trigonal GaAlP2 (space group P3m1) / PBE+D3(BJ) / min. optical phonon freq. at Γ (imag. as negative) 86.12 1/cm / average ε_∞ 9.190 / polarization-averaged long-wavelength refractive index 3.031
rock-salt CsF, biaxially strained by +1% in the (001) plane / DFT (r2SCAN) / min. optical phonon freq. at Γ (imag. as negative) 115.2 1/cm
cubic Cu2O (space group Pn-3m), under biaxial strain of +2.4% in the (111) plane, other dimensions fixed / DFT-PBE / min. optical phonon freq. at Γ (imag. as negative) 78.97 1/cm
rhombohedral Li2TaVO6 (space group R3), fixed Li2TaNbO6 cell / DFT-PBE / min. optical phonon freq. at Γ (imag. as negative) 135.7 1/cm
orthorhombic YTlGe (space group Cmcm) / MACE-MPA-0 (machine-learned potential) / min. optical phonon freq. at Γ (imag. as negative) 31.39 1/cm
trigonal MgHgZnS3 (space group P3m1) / DFT-PBEsol / min. optical phonon freq. at Γ (imag. as negative) 31.33 1/cm
trigonal Ga3NPSb (space group P3m1) / PET-MAD-S 1.6 (machine-learned potential) / min. optical phonon freq. at Γ (imag. as negative) 53.80 1/cm
orthorhombic TaW2Ti (space group Pmmm) / EAM (force field) / min. optical phonon freq. at Γ (imag. as negative) 96.68 1/cm
CdI2, freestanding sheet / SevenNet-0 (machine-learned potential) / min. optical phonon freq. at Γ (imag. as negative) 43.62 1/cm
monoclinic In2Ga3Sb5 (space group C2) / SevenNet-l3i5 (machine-learned potential) / min. optical phonon freq. at Γ (imag. as negative) 48.38 1/cm
CdZnTe2 (space group P3m1) / PET-OMat-S (machine-learned potential) / min. optical phonon freq. at Γ (imag. as negative) 33.58 1/cm
cubic SnSi7 (space group P-43m) / DFT (LDA) / min. optical phonon freq. at Γ (imag. as negative) 91.54 1/cm
NiAs-type AlP (space group P6_3/mmc), biaxially strained by +1% in the (0001) plane / DFT-PBEsol / min. optical phonon freq. at Γ (imag. as negative) 180.9 1/cm
monoclinic HfPtSe4 (space group P2/m) / PBE+D3(BJ) / min. optical phonon freq. at Γ (imag. as negative) -86.30 1/cm
rhombohedral Na2LiOs2O6 (space group R-3) / MACE-MPA-0 (machine-learned potential) (remark: doubtful: it relaxed to a cell whose proportions differ from the given one's by over 8%) / min. optical phonon freq. at Γ (imag. as negative) -44.09 1/cm
hexagonal AlB2N2P (space group P-6m2) / PET-OMat-S+D3(BJ) (machine-learned potential) / min. optical phonon freq. at Γ (imag. as negative) -538.4 1/cm
hexagonal Be (space group P6_3/mmc), biaxially strained by +0.8% in the (0001) plane / DFT-PBE (remark: doubtful) / min. optical phonon freq. at Γ (imag. as negative) 492.8 1/cm
orthorhombic PbZrO3 (space group Amm2), ε = +1.5% along [010], all other strain components zero / PET-OMat-S (machine-learned potential) / min. optical phonon freq. at Γ (imag. as negative) -69.48 1/cm
MoTe2, freestanding sheet, in-plane uniaxial ε = +1.6%, ⊥ shortest lattice translation / DFT (r2SCAN) / min. optical phonon freq. at Γ (imag. as negative) 116.5 1/cm
trigonal CdHgSTe (space group P3m1) / DFT-PBE / min. optical phonon freq. at Γ (imag. as negative) 21.20 1/cm
hexagonal W3MoS8 (space group P-6m2) / GFN1-xTB (tight binding) / min. optical phonon freq. at Γ (imag. as negative) 14.67 1/cm
trigonal NiZnIn2 (space group P-3m1) / DFT-PBEsol / min. optical phonon freq. at Γ (imag. as negative) 100.9 1/cm
rhombohedral SnGeSe2 (space group R-3m), ε = +3.6% along [11-20], all other strain components zero / DFT-PBEsol / min. optical phonon freq. at Γ (imag. as negative) -80.00 1/cm
trigonal InGa3Se4 (space group P3m1), uniaxial strain ∥ [11-20]: +2.4% / PBE+D3(BJ) / min. optical phonon freq. at Γ (imag. as negative) 19.88 1/cm
Co3PdSi4 (space group R3) / PET-OMat-S (machine-learned potential) / min. optical phonon freq. at Γ (imag. as negative) 129.0 1/cm
ThB12 (space group Fm-3m) / DFT (r2SCAN) / min. optical phonon freq. at Γ (imag. as negative) 249.8 1/cm
Ru2GeSi (space group P21) / MACE-MPA-0 (machine-learned potential) / min. optical phonon freq. at Γ (imag. as negative) 122.1 1/cm
tetragonal AgCuF2 (space group P4/mmm) / SevenNet-l3i5 (machine-learned potential) / min. optical phonon freq. at Γ (imag. as negative) -170.6 1/cm
Al3P2As (space group Imm2), +0.8% biaxial strain in the (001) plane / DFT (LDA) / min. optical phonon freq. at Γ (imag. as negative) 108.8 1/cm / average ε_∞ 8.723
rhombohedral VBGe2 (space group R3m) / PET-MAD-S 1.6 (machine-learned potential) / min. optical phonon freq. at Γ (imag. as negative) 40.32 1/cm
cubic CdZnIn4O8 (space group F-43m) / DFT-PBEsol / min. optical phonon freq. at Γ (imag. as negative) 76.79 1/cm / extraordinary minus ordinary refractive index 0.000
orthorhombic Ag2SiO3 (space group Cmcm) / SevenNet-l3i5 (machine-learned potential) / min. optical phonon freq. at Γ (imag. as negative) 19.48 1/cm